DFT results

r2SCAN+rVV10 run on freestanding ZrO2 membrane with (101) faces and 8 cation layers, derived from the monoclinic P21/c polymorph, zero adsorbate coverage (remark: not checked against measurements; the k-mesh can miss a band edge) finished: ionisation energy (mean of both faces) = 6.33 eV, electron affinity (mean of both faces) = 1.94 eV, calculated band gap (counting any surface states) = 4.39 eV
HSE06 on r2SCAN+rVV10 geometries run on slab model of the orthorhombic Pca21 HfO2 (010) surface (free-standing, 4 cation layers), c as the polar axis, 2 O removed from each side per 26 Å² cell, 2 F added for every O removed (remark: this method missed its lab check; it may have no barrier to the lower form; only metastable; the k-mesh can miss a band edge) finished: ionisation energy (from the bulk band edge, face with the higher vacuum level) = 11.03 eV, ionisation energy (from the bulk band edge, face with the lower vacuum level) = 8.57 eV
HSE06 on r2SCAN+rVV10 geometries run on a free-standing (201) film of 3 cation layers cut from antipolar orthorhombic (Pbca) Hf0.5Zr0.5O2, indexed on a 10.0 × 5.2 × 5.1 Å cell, Hf and Zr in alternate planes, bare (remark: not checked against measurements; the film left that phase as it relaxed, and what it became depends on the search; the k-mesh can miss a band edge) finished: ionisation energy (face with the higher vacuum level) = 7.58 eV, ionisation energy (face with the lower vacuum level) = 7.55 eV, electron affinity (face with the higher vacuum level) = 2.23 eV, electron affinity (face with the lower vacuum level) = 2.20 eV, calculated band gap (counting any surface states) = 5.35 eV
r2SCAN+rVV10 run on free-standing (100) film of 2 cation layers cut from body-centred tetragonal (P42/mnm) GaN, indexed with a = 5.5 Å, b = 5.5 Å, c = 3.2 Å, no adsorbates (remark: not checked against measurements; the k-mesh can miss a band edge) finished: ionisation energy (mean of both faces) = 5.74 eV, electron affinity (mean of both faces) = 3.14 eV, calculated band gap (counting any surface states) = 2.60 eV
HSE06 on r2SCAN+rVV10 geometries run on free-standing (100)-cut slab of Pbca TiO2 (brookite) containing 6 layers of metal atoms, planes indexed using lattice constants 9.2, 5.4, 5.1 Å, after adsorption of 3 H2O on each face of the 28 Å² cell (remark: not checked against measurements; some molecules are loosely bound and turn easily; sensitive to the arrangement of H; the k-mesh can miss a band edge) finished: ionisation energy (mean of both faces) = 7.67 eV, electron affinity (mean of both faces) = 3.83 eV, calculated band gap (counting any surface states) = 3.85 eV